First-principles data

Compound, Space group, Case, Theory, Remark, E_f [eV per atom]
Pb7SnS6Se2, P2/m, -, r2SCAN meta-GGA, -, -0.63
Y2S2Se, R-3m, -, r²SCAN+D3(BJ), -, -2.32
KH2PO3S, Cm, -, WC, -, -1.55
BaBi2PdO5, P4/mbm, -, r2SCAN meta-GGA, -, -1.53
SrMg3Ge8O20, Pm, -, MACE-MPA-0 (machine-learned potential), -, -2.07
Mg2ScCd, I4/mmm, -, r2SCAN meta-GGA, -, -0.16
Zr2PtNiSi4, Cmc21, Cmc21 order with 100% unlike pairs, GGA-PBEsol, -, -0.59
CrCu2, I4/mmm, -, PET-OMat-S (machine-learned potential), -, 0.31
Na4CdZnSn2, C2/m, -, MACE-MPA-0 (machine-learned potential), -, -0.17
Hf2Se3, R-3, -, PET-MAD-S 1.6 (machine-learned potential), -, -1.45
NbVAu8Ag2, P4/mmm, -, GGA-PBEsol, -, -0.07
Ti3N2, R-3c, -, revTPSS, doubtful: it includes the strain energy of another functional's geometry, -1.52
TiNbPt3Al3, Pmm2, -, BLYP, doubtful: it includes the strain energy of another functional's geometry, -0.63
GaBN2, P3m1, -, RPA@r²SCAN, doubtful: it includes the strain energy of another functional's geometry, -0.53
HfMnRhCo, F-43m, -, OFR2, -, -0.46
BaSrHgSi, F-43m, -, GGA-PBEsol, -, -0.44
W5V3, Cmmm, -, MACE-MPA-0 (machine-learned potential), -, -0.08
ordered HgSe0.125Te0.875, R3m, -, r2SCAN meta-GGA, -, -0.19
Hf2TiMo9, Immm, -, HSE06 hybrid DFT, -, -0.04
Pb6CdTe7, I4/mmm, -, r2SCAN meta-GGA, -, -0.49
Pd7PbAs2, I4/mmm, -, GGA-PBEsol, -, -0.35
KCaNb2O6, Cmmm, -, GGA-PBEsol, -, -2.81
TiMoS2Te2, P3m1, -, RPA@r²SCAN, -, -0.80
TaMo3S5Te3, P3m1, -, SCAN+rVV10, -, -0.74
Ca2Pt2GaSn3, Cm, -, GGA-PBEsol, -, -0.78
C6H8In2O4, P-1, -, rVV10, -, -0.53
Lu3NbO7, Pnma, -, vdW-DF, doubtful: it includes the strain energy of another functional's geometry, -3.49
TiFePtNi, P4mm, -, r2SCAN meta-GGA, -, -0.44
Ti2Mn2VNiAl2, P-4m2, -, r2SCAN meta-GGA, -, -0.32
Ni2Au2In5Bi, P3m1, -, HSE06 hybrid DFT, doubtful: it relaxed to a cell whose proportions differ from the given one's by over 8%, -0.11
Bi2SbTe4, Imma, -, r²SCAN+SOC, doubtful: it includes the strain energy of another functional's geometry, -0.10
Cu2WO5, C2/m, -, optB88-vdW, doubtful: it includes the strain energy of another functional's geometry, -1.49